At the GGA-PBEsol level, Cr substituting for Al in Al6Ge5 (space group R-3c) (1 in 24) (remark: doubtful: the moment doesn't fit the electron count, so bands are partly filled on this k-mesh) shows a total spin magnetic moment of the cell of 3.266 μB and a largest single-site spin moment (m_max) of 3.020 μB.

According to PET-OMAD-S (machine-learned potential), Ru2SrGeAs (space group I4mm) has a C44 of 56.77 GPa, a νH of 0.234, a polycrystalline longitudinal sound velocity of 4.739 km s⁻¹, a transverse elastic wave velocity in the polycrystal of 2.792 km s⁻¹ and a θD from the mean sound velocity of 347.0 K.